Calculated properties

When interstitial Co in Al4Sb3As (P-43m) (an ordered alloy) is calculated with DD-RSH-CAM, the distance from the Co atom to its nearest neighbour, Al (charge +2) is 2.81 Å, the distance from the Co atom to its nearest neighbour, Al (charge +1) is 2.74 Å and the distance from the Co atom to its nearest neighbour, Al (charge 0) is 2.74 Å.